Calculated properties

formula & space group & case & theory & remark & result \\
\hline
initially unpassivated, dimerized germanium (100) in the buckled p(2×2) structure, after adsorbing 0.8 sulfur atoms per nm² & - & reaction S(g) → S(surface), simulation cell with a 1.28 nm² cross-section parallel to the surface & HSE06//r²SCAN+rVV10 & r2SCAN+rVV10 missed its lab check on metals & cumulative average reaction energy up to this coverage, starting from zero -3.81 eV \\
added boron atom in amorphous Ti$_{35}$Al$_{15}$N$_{50}$ & - & ensemble average over cells, tunneling effects ignored & r²SCAN + harmonic transition-state theory & not checked against measurements; the glass itself settled at a site, which makes this unsure; the glass itself settled at a saddle, which makes this unsure; a most stable site has a host atom moved to another place, and a lower one may have been missed; a site's energy may be too low, if the glass itself settled; a cell of the glass isn't fully settled; the settled glass's own saddles weren't calculated, which makes the barrier unsure; for H in metallic glasses such barriers are mostly above the measured ones; a learned potential made the glass; may be off by several orders of magnitude & log₁₀ D (D in m²/s) at 25 °C -57.9; log₁₀ D (D in m²/s) at 100 °C -47.6; log₁₀ D (D in m²/s) at 400 °C -29.4 \\
amorphous In$_{2}$O$_{3}$ (a-In$_{2}$O$_{3}$) & - & O atom (bonded to 4 In; 3.85 Å from the defect) at interstitial H (charge +1; as a hydroxyl; nearest metals In at 2.5 Å, In at 2.6 Å, In at 2.7 Å, In at 2.8 Å and In at 3.0 Å) & HSE06 on r²SCAN geometries & such values missed their lab check; a learned potential made the glass; the sign means little, as η is near 1 & ¹⁷O quadrupolar coupling constant C_Q -1.64 MHz \\
pristine aluminum (111) substrate & - & C atom (in C4F4; bonded to 2 F and C, and to Al of the surface) of reacted hexafluorobutadiene (split into 2 × F (on Al) and C4F4 (on Al)), coverage = 0.91/nm2 & r²SCAN ΔSCF on r²SCAN+rVV10 geometries & its lab check passed, but had no case like this; other products may be lower & binding energy of the C 1s photoemission line (zero at the Fermi level, calibrated using one measured line) 287.18 eV \\
ordered Mg$_{0.25}$Zn$_{0.75}$Se & P$\bar{4}$3m & point defect Ta$_{\mathrm{Zn}}$, ordered alloy, chemical potentials referenced to the elemental phases & rev-vdW-DF2 with HSE06 band edges & not checked against measurements & defect formation energy E^f for a mid-gap Fermi level 2.55 eV; q minimizing the formation energy E$_{f}$(q) at E$_{F}$ = E$_{g}$/2 above the VBM 2 e \\
amorphous HfO$_{2}$ surface model (OH coverage = 6.7 nm⁻²) & - & band of the bend of OH bonded to two Hf (the 3rd highest in wavenumber of 4 such; one mode per cell) at the reacting site before the step O-H* + HfCl4 → O-HfCl3* + HCl, cell covering 1.2 square nanometres & r²SCAN+rVV10 & such values missed their lab check in r2SCAN+rVV10; one small patch, and a learned potential made the glass & harmonic normal-mode frequency 722 cm-1; harmonic vibrational frequency upon H-to-D isotopic substitution 527 cm-1 \\
hydrogen interstitial near the interface between orthorhombic Hf$_{0.5}$Zr$_{0.5}$O$_{2}$(100) and amorphous Al$_{2}$O$_{3}$ & - & 6.5 Å into orthorhombic Hf$_{0.5}$Zr$_{0.5}$O$_{2}$ from interface 1, bonded to 1 O in charge state +1 and to 1 Hf + 1 Zr in charge state -1 & HSE06 & one site in one model; shallow levels aren't counted; its depth differs with its charge & equilibrium defect charge state for E$_{F}$ at the orthorhombic Hf$_{0.5}$Zr$_{0.5}$O$_{2}$ VBM 1 e; q$_{stable}$ at E$_{F}$ = E$_{CBM}$ of orthorhombic Hf$_{0.5}$Zr$_{0.5}$O$_{2}$ -1 e \\
the aqueous cleavage of the Al-O bond of Al(OH)2(H2O)-OSi(OH)3 (a cluster model of a silicate of Al) by HF with H3O⁺ & - & 3 further explicit waters, etchant at 1 mol/L, its parts already together, a path on which the metal first binds the new group & ωB97M-V/C-PCM//B3LYP-D4 & this method missed its lab check; includes the metal's uptake of water; the metal may hold too few waters; forms with a further bridge, which can be much lower, were left out & relative Gibbs energy of the post-reaction complex (25 °C, separated reactants as zero) -89.8 kJ/mol \\
SiH$_{2}$I$_{2}$* → SiHI$_{2}$* + H* on Si-terminated C54-TiSi$_{2}$(111) with preadsorbed CH$_{3}$ at 10.3 nm⁻² & - & 1.36 nm² of surface per periodic cell & harmonic transition-state theory on optB88-vdW//rev-vdW-DF2 & the same calculation in rev-vdW-DF2 missed its lab check on clean surfaces' barriers; the surface itself rearranges; the layer rearranges into a lower form than its reference; the layer has a lower arrangement that the search missed; counts from the reactant's rearranged layer; may include a further rebuilding of the surface; the barrier may be too low, as DFT didn't follow the whole path & log10 of the rate constant of the forward reaction in s⁻¹ at 200 °C -3.2; log10 of the rate constant of the forward reaction in s⁻¹ at 300 °C -0.5; log10 of the rate constant of the forward reaction in s⁻¹ at 400 °C 1.5 \\
the reaction MoH2Cp2* + H* → MoHCp2* + H2* on Si-terminated tetragonal MoSi2(112) precovered with 7.3 H per nm² & - & 1.65 nm² cell & optB88-vdW//rev-vdW-DF2 & the same calculation in rev-vdW-DF2 missed its lab check on clean surfaces' barriers; the clean surface's value is doubtful; the clean surface's cell may differ in width & coverage-induced shift of the transition-state energy from its clean-surface value, both relative to the gas phase 0.31 eV \\
anatase TiO$_{2}$(001) covered with terminal (on-top) OH at 4.7 per nm² & - & band of the O-H stretch of hydrogen-bonded OH bonded to Ti (the lower in wavenumber of 2 such; 2 modes per cell), cell covering 1.3 square nanometres & r²SCAN+rVV10 & such values missed their lab check in r2SCAN+rVV10; the real surface's full reconstruction is left out & harmonic frequency ω of the band's lowest-frequency mode 2946 cm-1; highest harmonic frequency in the band 2979 cm-1 \\
solid Ti(C12H21Si)2 (C12H21Si has SMILES Cc1c(C)c([Si](C)(C)C)[c-](C)c1C) & - & molecular crystal, space group Cmce, 2 formula units per primitive cell & rev-vdW-DF2 & this method missed its lab check on differences between like compounds; this functional's sublimation energies depend on the pseudopotentials & static energy of sublimation ΔE$_{sub}$, phonons and molecular vibrations excluded 130.4 kJ/mol; molar enthalpy of sublimation at T = 298 K, taken as the electronic sublimation energy minus 2RT 125.4 kJ/mol; energy required to separate the crystal into isolated molecules frozen at their crystal geometry 151.0 kJ/mol; monomer relaxation energy E(optimized) − E(crystal geometry) -20.7 kJ/mol \\
(110) MgF$_{2}$ & - & ligand transfer F* + Al(C2H5)3 → C2H5* + AlF(C2H5)2, which hands C2H5 to a top Mg atom (originally bonded to 5 F), simulation cell with a 1.58 nm² cross-section parallel to the surface & r²SCAN+rVV10 & - & d_C-Mg (new bond, product) 2.16 Å \\
short-circuited TaC(111)/Hf$_{0.5}$Zr$_{0.5}$O$_{2}$(001)/TaC(111) capacitor with a polar Pca2_1 film and Ta-terminated electrodes & - & 8 cation planes thick, ordered alloy, rock-salt TaC strained to fit the film, abrupt single-domain model, polarization counted from cubic fluorite, polarized from bottom to top, with one O moved from the film's outermost layer into the electrode at the bottom interface, one per 79 Å², neutral cell & PBEsol with a finer k-mesh on r²SCAN+rVV10 geometries & the same calculation in r2SCAN+rVV10 missed its lab check & ΔE for O transfer (film → electrode) 7.00 eV \\
a single Pt adatom on diamond(111), with one H on each top C atom & - & - & r²SCAN+rVV10 & this method missed its lab check on barriers; it has partly or wholly broken a bond of the surface & adatom migration barrier for hopping in the most favorable direction 1.733 eV \\
indium zinc oxide (amorphous, 2 In per 1 Zn) & - & O atom (neighbours In at 2.05 Å (which has 6 O), In at 2.09 Å (5 O), In at 2.13 Å (6 O), In at 2.45 Å (6 O)), quenched sample no. 3, free of defects, convolved with a 1 eV broadening function, energies calibrated on the observed peak of ZnO & r²SCAN with half a core hole & such values missed their lab check; a learned potential made the glass & oxygen K-edge XAS onset (0.25 Mb cross-section threshold) 531.58 eV; center of mass of the O K-edge XAS spectrum between 528 and 548 eV 538.69 eV; oxygen K-edge absorption peak energy (1st of 4 peaks) 533.6 eV; absorption peak position E$_{peak}$ at the O K edge (peak 2 of 4) 537.0 eV; O K-edge photoabsorption peak location (no. 3 of 4) 539.2 eV; photon energy of the 4th of 4 absorption maxima at the oxygen K edge 543.7 eV \\
amorphous InGaZnO4 with 6.9 OH per nm² & - & surface O atom (bonded to Zn and Ga, and to Sn of the adsorbate; 0.5 Å below the adsorbate-free surface's top heavy atom) beside the adsorbed product of the step O-Sn(iPr)(NMe2)2* + H2O → O-Sn(iPr)(NMe2)(OH)* + HNMe2 (earlier: Sn(iPr)(NMe2)3 binds at O-H and loses NMe2 as HNMe2), coverage 0.86 per nm² & HSE06 ΔSCF on r²SCAN+rVV10 geometries & its lab check passed, but had no case like this; one small patch, and a learned potential made the glass; the surface is metastable, as it has a lower form; the product may have lower forms & O 1s BE (vs. E$_{vac}$ of the adsorbate-free surface, one-point calibration to experiment) 534.73 eV; O 1s relative binding energy (substrate line set to zero) 0.19 eV \\
cleavage of the Sc–N bond by aqueous HF$_{2}$⁻ in the ScCl$_{2}$(H$_{2}$O)-NHSc(OH)$_{2}$(H$_{2}$O) cluster model of ScN & - & 3 additional explicit water molecules, 1 M etchant, pathway in which the metal first binds the incoming group & B3LYP-D4/C-PCM & this method missed its lab check; rough, as its top isn't a saddle; the metal has fewer neighbors than in many solids, so may react far more easily than its film; the metal may hold too few waters; ωB97M-V's barriers on metals are below measured ones; forms with a further bridge, which can be much lower, were left out & ΔG at 25 °C from the lower to the upper of the two points defining the ωB97M-V barrier 54.5 kJ/mol \\
gaseous Ag(CNMe) & - & name: (methyl isocyanide)silver & G0W0@ωB97X-D3(BJ)//ωB97X-D3(BJ) & not checked against measurements & electron binding energy of occupied level 7, numbered downward from the highest with degenerate levels taken together 13.4 eV; electron binding energy of occupied level 8, numbered downward from the highest with degenerate levels taken together 13.9 eV; electron binding energy of occupied level 9, numbered downward from the highest with degenerate levels taken together 17.1 eV; electron binding energy of occupied level 10, numbered downward from the highest with degenerate levels taken together 19.2 eV; electron binding energy of occupied level 11, numbered downward from the highest with degenerate levels taken together 25.6 eV; electron binding energy of occupied level 12, numbered downward from the highest with degenerate levels taken together 30.5 eV \\
gaseous GeF4(PH3) & - & name: tetrafluoro(phosphine)germanium & binary-encounter-Bethe (BEB) theory on G0W0 levels//ωB97X-D3(BJ) & this method missed its lab check & maximum total electron-impact ionization cross section 11.4 Å² \\
hydroxylated monoclinic ZrO$_{2}$ ($\bar{1}$11) facet with 4.5 μ-OH groups per nm² & - & surface Zr atom (bonded to 6 O, and to N of the adsorbate; 1.4 Å below the adsorbate-free surface's top heavy atom; one of 2 alike) beside intact adsorbed Zr(NEtMe)4, coverage = 0.75/nm2 & PBEsol ΔSCF on r²SCAN+rVV10 geometries & its lab check passed, but had no case like this; a bond of the surface opens; less sure for a transition metal in a compound & Zr 3d5/2 relative binding energy (substrate line set to zero) -0.09 eV \\
F-decorated V_O near the interface of SiO$_{2}$ on the polar faces of 4H-polytype SiC & - & 2.6 Å into a-SiO$_{2}$ from interface 1 (a-SiO$_{2}$ on Si-face (0001) 4H-SiC) & r2SCAN & one site in one model; the passivant doesn't stay bonded at the defect; a nearby site is lower; a lower state of another sort isn't counted; not checked against measurements & energy gain on capture of a free F atom (positive if bound) without change of the charge state 0 5.18 eV; fluorine binding energy referenced to the isolated atom (Fermi energy at the center of the 4H-SiC bandgap, positive if favorable) 5.18 eV \\
the reaction AlH3(N(CH3)3)* → AlH2(N(CH3)3)* + H* on Al-terminated θ-CuAl2(001) precovered with 6.2 I per nm² & - & 1.46 nm² cell & RPBE//rev-vdW-DF2 & any barrier to entering the layer is left out & transition-state energy referenced to the vapor-phase reactant 0.89 eV \\
Hf0.5Zr0.5O2/SiO2 on Si(001) & - & Si atom (bonded to 4 O at 1.60 to 1.70 Å; 2.3 Å from the defect's centre; 2.4 Å into the amorphous SiO2 from the Si/SiO2 interface at the channel's lower face) at interstitial H (charge +1; 2.8 Å into the amorphous SiO2 from the SiO2/Hf0.5Zr0.5O2 interface nearest the channel's lower face) in a stack & HSE06 & one small model of the interface & Si IAO charge (ground state) 1.80 e \\